Crystal	Space group	Theory	Result	expt.
AuCrPt₂	P4/mmm	r²SCAN+SOC	magneto-crystalline anisotropy energy density K_MCA -6.02 MJ/m³; magnetocrystalline anisotropy (MCA) -2.3 meV per magnetic atom	-
Ni₇Pt₅	C222	r²SCAN+SOC	magneto-crystalline anisotropy energy density K_MCA 0.43 MJ/m³; magnetocrystalline anisotropy (MCA) 0.059 meV per magnetic atom; μ₀H_K 2.1 T	-
AlMn	P4/nmm	r²SCAN+SOC	magneto-crystalline anisotropy energy density K_MCA 0.11 MJ/m³; magnetocrystalline anisotropy (MCA) 0.020 meV per magnetic atom	AlMn (L1_0, P4/mmm): magnetic anisotropy constant = 1.7 MJ/m³ (K1)
Cr₃NiRh₄	I4/mmm	r²SCAN+SOC	magneto-crystalline anisotropy energy density K_MCA -0.34 MJ/m³; magnetocrystalline anisotropy (MCA) -0.056 meV per magnetic atom	-
F₆GdY	P6̄	r²SCAN+SOC	magneto-crystalline anisotropy energy density K_MCA 0.17 MJ/m³; magnetocrystalline anisotropy (MCA) 0.12 meV per magnetic atom	-
FeMnSi₂Y₂	P4̄m2	r²SCAN+SOC	magneto-crystalline anisotropy energy density K_MCA 0.11 MJ/m³; magnetocrystalline anisotropy (MCA) 0.038 meV per magnetic atom	-
CrF₇Rb₃	P4/mbm	r²SCAN+SOC	magneto-crystalline anisotropy energy density K_MCA 0.18 MJ/m³; magnetocrystalline anisotropy (MCA) 0.21 meV per magnetic atom	-
FeLa₅Pb₃	P6₃/mcm	r²SCAN+SOC	magneto-crystalline anisotropy energy density K_MCA 0.045 MJ/m³; magnetocrystalline anisotropy (MCA) 0.082 meV per magnetic atom	-
Hf3FeRu2	P4/mmm	r²SCAN+SOC	magneto-crystalline anisotropy energy density K_MCA -0.50 MJ/m³; magnetocrystalline anisotropy (MCA) -0.31 meV per magnetic atom	-
CrNi₉Si₂	P4/mmm	r²SCAN+SOC	magneto-crystalline anisotropy energy density K_MCA -0.037 MJ/m³; magnetocrystalline anisotropy (MCA) -0.030 meV per magnetic atom	-
Cr₄MgS₈	R3̄m	r²SCAN+SOC	magneto-crystalline anisotropy energy density K_MCA 0.15 MJ/m³; magnetocrystalline anisotropy (MCA) 0.054 meV per magnetic atom; μ₀H_K 0.75 T; magnetic hardness parameter κ 0.87; theoretical maximum energy product 48 kJ/m³	-
Fe₁₁SiY	C2/m	r²SCAN+SOC	magneto-crystalline anisotropy energy density K_MCA 0.16 MJ/m³; magnetocrystalline anisotropy (MCA) 0.016 meV per magnetic atom; μ₀H_K 0.22 T; magnetic hardness parameter κ 0.24; theoretical maximum energy product 290 kJ/m³	-
Co₂Rh₃	Immm	r²SCAN+SOC	magneto-crystalline anisotropy energy density K_MCA 0.42 MJ/m³; magnetocrystalline anisotropy (MCA) 0.083 meV per magnetic atom	-
Co₂InLa	Pmma	r²SCAN+SOC	magneto-crystalline anisotropy energy density K_MCA 0.11 MJ/m³; magnetocrystalline anisotropy (MCA) 0.029 meV per magnetic atom	-
FeSi	C2/m	r²SCAN+SOC	magneto-crystalline anisotropy energy density K_MCA 0.61 MJ/m³; magnetocrystalline anisotropy (MCA) 0.085 meV per magnetic atom	-
Heusler Fe₂SiV	-	r²SCAN+SOC	magneto-crystalline anisotropy energy density K_MCA -0.96 MJ/m³; magnetocrystalline anisotropy (MCA) -0.13 meV per magnetic atom	-
CrMn₃Rh₁₂	P4/mmm	r²SCAN+SOC	magneto-crystalline anisotropy energy density K_MCA 0.62 MJ/m³; magnetocrystalline anisotropy (MCA) 0.21 meV per magnetic atom	-
V2RhIr3	Cmmm	r²SCAN+SOC	magneto-crystalline anisotropy energy density K_MCA 0.40 MJ/m³; magnetocrystalline anisotropy (MCA) 0.10 meV per magnetic atom	-
Au₃Ni	I4/mmm	r²SCAN+SOC	magneto-crystalline anisotropy energy density K_MCA 0.15 MJ/m³; magnetocrystalline anisotropy (MCA) 0.058 meV per magnetic atom	-
KFe(SeO4)2	C2/m	r²SCAN+SOC	magneto-crystalline anisotropy energy density K_MCA 0.087 MJ/m³; magnetocrystalline anisotropy (MCA) 0.098 meV per magnetic atom	-
Zr3MnIr2	P4/mmm	r²SCAN+SOC	magneto-crystalline anisotropy energy density K_MCA -0.14 MJ/m³; magnetocrystalline anisotropy (MCA) -0.098 meV per magnetic atom	-
CaMn(SO4)2	P-3m1	r²SCAN+SOC	magneto-crystalline anisotropy energy density K_MCA 0.0001 MJ/m³; magnetocrystalline anisotropy (MCA) 0.0001 meV per magnetic atom	-
CoGaIrTi	F4̄3m	r²SCAN+SOC	magneto-crystalline anisotropy energy density K_MCA 0.36 MJ/m³; magnetocrystalline anisotropy (MCA) 0.12 meV per magnetic atom	-
Co₃Si	Pmmn	r²SCAN+SOC	magneto-crystalline anisotropy energy density K_MCA 1.53 MJ/m³; magnetocrystalline anisotropy (MCA) 0.13 meV per magnetic atom; μ₀H_K 3.4 T; magnetic hardness parameter κ 1.24; theoretical maximum energy product 251 kJ/m³	-